First-principles data

PaBO4 (space group I41/amd, #141) by DFT (r2SCAN) -> enthalpy of formation -3.29 eV per atom
V3Zn2Ag2YO12 (space group I41/acd, #142) by DFT (r2SCAN) -> enthalpy of formation -2.22 eV per atom
NbZrC2 (space group P4/nmm, #129) by DFT (r2SCAN) -> enthalpy of formation -0.81 eV per atom
BiSbTe4 (space group P3m1) by DFT (r2SCAN) -> enthalpy of formation -0.15 eV per atom